At the transition-state theory on optB88-vdW//r2SCAN+rVV10 (no better than guessing on published processes) level, the initial uptake of bis(ethylcyclopentadienyl)ruthenium after the inhibitor 1,2-ethanedithiol (100 Pa; a layer with a one-molecule gap in each cell wherever it stays) on bare Ru(0001) versus methylated amorphous SiO2 (a model of SiOCH), with 2.8 Si-CH3 and 1.4 OH per nm² (precursor at 10 Pa) (remark: r2SCAN+rVV10 missed its lab check on sticking probabilities; first steps on ideal surfaces, not a film's selectivity; one patch of a glass that a learned potential made; the slab may have a lower form; this approach missed its lab check on selectivity; uptake on Ru(0001) may be too high; uptake on SiOCH may be too high) shows a log10 of the uptake rate on Ru(0001) over that on SiOCH (250 °C) of 14.7 and a log10 of the uptake rate on Ru(0001) over that on SiOCH (350 °C) of 12.3.